Computed values

An O atom (bonded to 1 In, 1 Ga and 1 Zn; to 1 Ga and 2 Zn without the defect; 3.98 Å from the defect) at interstitial H (charge +1; as a hydroxyl; nearest metals In at 2.6 Å, In at 2.6 Å, In at 2.7 Å, Ga at 2.8 Å and Ga at 2.8 Å) in low-density non-crystalline InGaZnO$_{4}$ (mass density 5.53 g/cm³) was studied in LAK on r²SCAN geometries (remark: such values missed their lab check; a learned potential made the glass; includes a lasting rearrangement of the glass), where its oxygen-17 quadrupolar coupling C_Q equals 4.97 MHz. Within DFT (r2SCAN), an O atom (bonded to 4 In at 2.08 to 2.18 Å) in a-In$_{2}$O$_{3}$ (defect-free, melt-quenched sample 1) (remark: such values missed their lab check; a learned potential made the glass) is found to have an oxygen-17 quadrupolar coupling C_Q of -2.05 MHz and an asymmetry parameter of the nuclear quadrupole interaction of 0.55. Within HSE06 on r²SCAN geometries, an O atom (bonded to 2 In and 2 Zn; 2.97 Å from the defect) at an O vacancy (charge +2; the missing O was bonded to 3 In and 1 Ga; nearest metals Ga at 2.1 Å, In at 2.5 Å, In at 2.5 Å, In at 2.6 Å and Zn at 2.8 Å) in a-InGaZnO (In:Ga:Zn = 4:1:1) (remark: such values missed their lab check; a learned potential made the glass; the sign means little, as η is near 1) is found to have an oxygen-17 quadrupolar coupling C_Q of 1.51 MHz. An O atom (bonded to 2 In and 1 Ga; 1.91 Å from the defect) at interstitial H (charge +1; as a hydroxyl; nearest metals In at 2.6 Å, Ga at 2.6 Å, In at 2.7 Å, Ga at 2.7 Å and Ga at 3.0 Å) in amorphous In-Ga-Zn oxide (In:Ga:Zn = 2:2:1) was studied in HSE06 on r²SCAN geometries (remark: such values missed their lab check; a learned potential made the glass), where its oxygen-17 quadrupolar coupling C_Q equals 3.54 MHz. Within r²SCAN with semicore states, an O atom (bonded to 1 In, 2 Ga and 1 Zn at 1.88 to 2.56 Å) in a-InGaZnO (In:Ga:Zn = 2:1:1) (defect-free, melt-quenched sample 4) (remark: such values missed their lab check; a learned potential made the glass) is found to have an oxygen-17 quadrupolar coupling C_Q of -2.77 MHz. An O atom (bonded to 2 In and 1 Zn; 3.10 Å from the defect) at an O vacancy holding one H (charge -1; as H on metal; the missing O was bonded to 1 Ga and 2 Zn; nearest metals Zn at 1.6 Å, Zn at 1.9 Å, Ga at 2.0 Å, Zn at 2.9 Å and Ga at 3.3 Å) in a-InGaZnO (In:Ga:Zn = 1:1:2) was studied in LAK on r²SCAN geometries (remark: such values missed their lab check; a learned potential made the glass; it may ionize in a larger cell; metals trap two of the electrons, and in HSE06 such forms are almost never as stable as charge +1), where its oxygen-17 quadrupolar coupling C_Q equals 2.85 MHz. Within HSE06 on r²SCAN geometries, an O atom (bonded to 2 In and 2 Zn; 2.98 Å from the defect) at an O vacancy (charge +2; the missing O was bonded to 2 In and 1 Zn; nearest metals In at 2.0 Å, In at 2.1 Å, Zn at 2.8 Å, Zn at 3.3 Å and Zn at 3.5 Å) in In-Zn-O in the amorphous phase (In:Zn at. ratio 1:1) (remark: such values missed their lab check; a learned potential made the glass) is found to have an oxygen-17 quadrupolar coupling C_Q of -2.27 MHz. Within DFT (r2SCAN), an O atom (bonded to 2 In and 1 Ga at 1.84 to 2.19 Å) in In-Ga-O in the amorphous phase (In:Ga at. ratio 1:1) (defect-free, melt-quenched sample 3) (remark: such values missed their lab check; a learned potential made the glass; the sign means little, as η is near 1) is found to have an oxygen-17 quadrupolar coupling C_Q of 5.09 MHz and an asymmetry parameter of the nuclear quadrupole interaction of 0.94.